Computed values

nitrogen on the oxygen site near the interface of SiO2 on polar-face GaN, 1.2 Å into the amorphous SiO2 from interface 2, the N face, (000-1), of GaN against SiO2, at a site bonded to 2 Si by HSE06 (remark: one site in one model) => net spin moment of the cell at charge +2 1 Bohr magnetons, length of the shortest bond formed by the N atom, with N, in the +2 charge state 1.367 Å, IAO-based partial atomic charge on N at total charge +2 -0.44 e, largest Hirshfeld atomic magnetic moment, on N, in charge state +2 0.50 Bohr magnetons
gas-phase protolysis Pt(CH3)2(cod) + PH3 → Pt(CH3)(PH2)(cod) + CH4, cod: 1,5-cyclooctadiene by ωB97M-V//ωB97X-D3(BJ) => quantum tunnelling correction factor at 100 °C from the Eckart model for the highest transition state 1.7, quantum tunnelling correction factor at 200 °C from the Eckart model for the highest transition state 1.4, quantum tunnelling correction factor at 300 °C from the Eckart model for the highest transition state 1.2, quantum tunnelling correction factor at 400 °C from the Eckart model for the highest transition state 1.2
Ru(0001) surface with a monolayer of hydrogen adsorbed at fcc hollow sites, surface Ru atom (bonded to 3 H and 9 Ru, and to N of the adsorbate; 0.2 Å above the adsorbate-free surface's top heavy atom) beside intact adsorbed (3-aminopropyl)triethoxysilane, coverage 0.63 per nm² by r²SCAN on r²SCAN+rVV10 geometries (remark: at best metastable, as a reacted form is lower) => ground-state QTAIM charge of Ru 0.31 e, q_Bader(Ru) with the core hole (hole charge included) -0.01 e
the reaction SiH3CH3* → SiH2CH3* + H* on Ni/Si-terminated NiSi(111) precovered with 1.9 dmap per nm², 1.54 nm² cell, dmap: 1-dimethylamino-2-propoxide by harmonic transition-state theory on RPBE//rev-vdW-DF2 (remark: the layer rearranges into a lower form than its reference; the layer has a lower arrangement that the search missed; the saddle has no imaginary mode on a rigid slab; the barrier may be too low, as DFT didn't follow the whole path) => base-10 logarithm of the per-site reverse rate constant in s⁻¹ at 300 °C and unit coverages -1.0
a-La2Hf2O7, reaction Hf-O + H2O → Hf-OH + H-O of one molecule with one Hf-O bond, lowest found in a search over such bonds by r²SCAN+rVV10 (remark: this method missed its lab check on reaction energies; a learned potential made the glass; the search is unsure in glasses with a metal; may be too high, as the bonds picked for it gave no value; the attacked bond doesn't fully break; the energy may include a settling of the glass) => energy of reaction from the separated gas molecule and glass, negative when energetically favored -0.62 eV
amorphous In-Ga-O with In:Ga = 1:5, Ga atom (bonded to 4 O; 3.48 Å from the defect) at interstitial H (charge -1; as H on metal; nearest metals Ga at 1.5 Å, In at 2.5 Å, Ga at 2.8 Å, Ga at 2.9 Å and Ga at 3.2 Å) by r²SCAN (remark: not checked against measurements; a learned potential made the glass; usually not the lowest form at this charge; without the cell's charged background, about 0.2 eV higher per unit of positive charge; with the core hole its sign may differ) => initial-state chemical shift of the Ga 1s binding energy from its mean in the defect-free film 0.39 eV, defect-induced initial-state shift in the Ga 1s binding energy of the same atom 0.02 eV
breaking of the Si-Ge bond in a cluster model of SiGe, Si(GeH3)(OH)2-GeH3, on reaction with OH⁻ in the aqueous phase, 1 further explicit water, etchant at 1 mol/L, associative path by ωB97M-V/C-PCM//B3LYP-D4 (remark: this method missed its lab check; with so few waters the separated reactants lie too high, so the etchant seems too reactive) => G_rel of the product complex (25 °C, reference: infinitely separated reactants) -129.0 kJ mol⁻¹
HfZrO4 (Pc), Sr_Hf-N_O complex, polar orthorhombic phase, Hf and Zr in alternate (001) planes, charge +2, spin 1/2, on the O site with 2 Hf and 1 Zr at a mean 2.11 Å, about C1 symmetry, nucleus: Zr with 7 O at 2.05 to 2.44 Å, 3.3 Å from the atom with the most spin by HSE06 (remark: the isotropic part is numerically unsure by about 3 MHz; the isotropic part lacks core polarization) => ⁹¹Zr hyperfine interaction tensor eigenvalue closest to zero -12.1 MHz, ⁹¹Zr principal hyperfine coupling constant of intermediate magnitude -12.3 MHz, ⁹¹Zr hyperfine interaction tensor eigenvalue of greatest magnitude -18.4 MHz
the second intermediate in the aqueous cleavage of the Si-O bond of SiF3-OSi(OSiH3)3 (a cluster model of SiO2) by water (helped by H3PO4), 3 further explicit waters, etchant at 1 mol/L, associative path; at this point: adduct by ωB97M-V/SMD//B3LYP-D4 => Wiberg bond index of the Si–O bond to the leaving group 0.67, charge of the central Si in Knizia's intrinsic atomic orbital scheme 2.00 e, q_IAO(leaving O) -1.02 e
amorphous In-Zn-O with In:Zn = 1:2, O atom (bonded to 1 In and 4 Zn; 3.00 Å from the defect) at interstitial H (charge -1; as H on metal; nearest metals Zn at 1.9 Å, In at 1.9 Å, Zn at 1.9 Å, Zn at 3.2 Å and Zn at 3.2 Å) by r²SCAN (remark: such values missed their lab check; a learned potential made the glass; usually not the lowest form at this charge; includes a lasting rearrangement of the glass) => oxygen-17 quadrupolar coupling C_Q -1.53 MHz, asymmetry parameter η of the electric field gradient tensor 0.79
tetragonal SrTiO3 (I4/mcm), Co_Ti center, net spin 4 μB at charge -1 and 3 μB at charge -2 by DD-r²SCAN (remark: depends on the cell's size; may include a distortion of the host itself; such values missed their lab check) => PL band width W(0 K) for electron capture by the -1 state 0.56 eV, emission FWHM at 0 K for hole capture in charge state -2 0.51 eV
Cu (Fm-3m), substitutional Rh-F pair (both on Cu sites), 108-site supercell, 2.93 Å apart, on lattice sites 2.53 Å apart, sharing no host neighbours by r²SCAN (remark: this method missed its lab check on indium's pairs in Cu and Ag) => Eb (positive if bound) -0.101 eV
cyclo[CH(SiI3)CHCHCHCH]* + * → cyclo[CH(SiI2)CHCHCHCH]* + I* on Si-terminated ZrSi2(021), Miller indices referred to axes with c < a < b by optB88-vdW//rev-vdW-DF2 (remark: the same calculation in rev-vdW-DF2 missed its lab check) => transition-state energy relative to the adsorbed reactant 0.58 eV, saddle-point energy with respect to the gaseous reactant -1.17 eV
hydroxylated α-cristobalite SiO2(101) with 4.9 single silanols per nm², reaction O-AlMeCl* + O3 → O-AlCl(CH2-OOOH)* (oxidant's insertion; following O-H* + AlMe2Cl → O-AlMeCl* + CH4; the grafted Al is bonded to one O and one OH of the surface), 1.63 nm² cell by transition-state theory on RPBE//r²SCAN+rVV10 (remark: not checked against measurements; one determinant describes ozone poorly; the saddle may be that of another motion) => log10(rate/s⁻¹) per free site from the gas at 1 Torr, 100 °C -8.0, log10(rate/s⁻¹) per free site from the gas at 1 Torr, 200 °C -5.9, log10(rate/s⁻¹) per free site from the gas at 1 Torr, 300 °C -4.5, log10(rate/s⁻¹) per free site from the gas at 1 Torr, 400 °C -3.4
aqueous cleavage of the Si-O bond of Si(OH)3-OPO(OH)2 (a cluster model of phosphosilicate glass) by OH⁻ with N(CH3)4⁺, 3 further explicit waters, etchant at 1 mol/L, its parts already together, associative path by ωB97M-V/C-PCM//B3LYP-D4 (remark: this method missed its lab check; the change with temperature is unreliable) => decadic logarithm of the Eyring–Polanyi rate per bond in s⁻¹ at 80 °C with the pre-formed etchant complex at 1 mol dm⁻³ 4.5
amorphous Ga2O3, O atom (of a hydroxyl; neighbours Ga at 1.87 Å (which has 4 O), Ga at 2.22 Å (5 O); H at 0.969 Å; 0.97 Å from the defect) at interstitial H (charge +1; as a hydroxyl; nearest metals Ga at 2.4 Å, Ga at 2.7 Å, Ga at 3.1 Å, Ga at 3.3 Å and Ga at 3.3 Å), 1 eV broadening, energy scale calibrated to ZnO's measured peak by LAK with a full core hole on r²SCAN geometries (remark: such values missed their lab check; a learned potential made the glass) => onset energy of the oxygen K-edge NEXAFS spectrum at the 0.25 Mb level 533.02 eV, normalized first moment of the O K-edge XAS spectrum over 528–548 eV 539.11 eV, photon energy of the 1st of 4 absorption maxima at the oxygen K edge 535.3 eV, energy position of oxygen K-edge XANES peak 2 of 4 538.6 eV, O K-edge photoabsorption peak location (no. 3 of 4) 540.5 eV, O K-edge NEXAFS peak position (4th of 4) 545.6 eV
interstitially incorporated Sn in amorphous Ta2O5, charge +4, Fermi level at mid-gap, mean over cells' lowest sites by DD-PBE0 on r²SCAN geometries (remark: not checked against measurements; a learned potential made the glass) => solution energy relative to an isolated Sn atom -4.24 eV
2H-MoS2 (P63/mmc), H_i-V_Mo complex, 2H polytype, at the measured lattice, charge -3, Cs symmetry, local vibrational mode: the highest of 3, mainly a stretch of S-H by RPBE (remark: the structure may be metastable in r2SCAN) => vibrational frequency in the harmonic approximation 2484 cm^-1
aqueous conversion of [Mn(C2H4NO2)(OH)(H2O)3] (distorted octahedral, sextet, ligand bound by 1 amine N and 1 carboxyl O) to [Mn(C2H4NO2)(OH)(H2O)] (tetrahedral, sextet, ligand bound by 1 amine N and 1 carboxyl O), balanced by liquid water; ligand, in any protonation state: glycinate by LC-ωPBE-D3(BJ)/SMD//B3LYP-D4 with no outer waters (remark: not checked against measurements) => change in standard Gibbs free energy at 25 °C -6.3 kJ mol⁻¹
zinc blende InP (F-43m), O_P-Be_In complex, charge +2 by r²SCAN => net atomic charge from Bader analysis for one P atom 2.7 Å from the center of the defect 0.38 e, average Bader charge of 2 P atoms 2.9 Å from the defect center -1.12 e, average Bader charge of 2 In atoms 4.0 Å from the defect center 0.77 e, average Bader charge of 3 In atoms 4.1 Å from the defect center 0.82 e, net atomic charge from Bader analysis for one In atom 4.3 Å from the center of the defect 0.76 e, net atomic charge from Bader analysis for one P atom 4.4 Å from the center of the defect -0.80 e
reaction Al(acac)Cl* → AlCl* + acac* on Al-terminated Ni2Al3(10-11), acac: acetylacetonate by harmonic transition-state theory on RPBE//rev-vdW-DF2 (remark: no saddle was found on the path) => log10 k_fwd (s⁻¹) at 200 °C 4.1, log10 k_fwd (s⁻¹) at 300 °C 6.0, log10 k_fwd (s⁻¹) at 400 °C 7.3, base-10 logarithm of the per-site reverse rate constant in s⁻¹ at 300 °C and unit coverages 5.5
gas-phase dissociative ionization e⁻ + ScEt2(OH) → ScEt(OH)⁺ + C2H5 + 2 e⁻ by CCSD(T)//ωB97X-D3(BJ) (remark: not checked against measurements) => thermodynamic threshold energy at 0 K 8.58 eV
the transition state of the gas-phase oxygen transfer MoCp(CO)(NO) + N2O → MoOCp(CO)(NO) + N2, singlet path by ωB97X-D3(BJ) => interatomic distance R(N-O) of the cleaving bond 1.51 Å, Mayer bond order (MBO) of the N–O bond being broken 0.60, length of the forming Mo–O bond 2.07 Å, Mayer bond order (MBO) of the Mo–O bond being formed 0.95
Al8Mo3 (C2/m), V_Mo-N_i complex, vacancy on the 4i Mo site, cell with β = 101° by RPBE (remark: not checked against measurements) => formation energy above that of the most favorable N site, at the Al-rich extreme where the formation energy of a native defect falls to zero 0.00 eV, formation energy above that of the most favorable N site, at the Mo-rich extreme where the formation energy of a native defect falls to zero 2.14 eV, relative formation energy of N (most stable site = 0) at chemical potentials midway between the two limits 0.95 eV